First-principles data

Crystal & Symmetry & System & Functional & Computed energy band gap [eV] \\
\hline
orthorhombic LaO$_{4}$Ta & - & biaxial ε$_{∥}$ = -3%, (100) plane & HSE06 & 4.7 \\
tetragonal AlMo$_{2}$Rh & P4/mmm & - & PBEsol+DMFT & 0.0 \\
monoclinic Se$_{6}$TeZr$_{2}$ & C2/m & - & HSE06 & 1.1 \\
TiAg3 & P63/mmc & -1% biaxial strain in the (0001) plane & PBEsol+SOC & 0.0 \\